{"formula": "LuScMn4C4", "sg": "F222", "xc": "AM05", "remark": "doubtful: it includes the strain energy of another functional's geometry", "enthalpy of formation [eV per atom]": -0.38}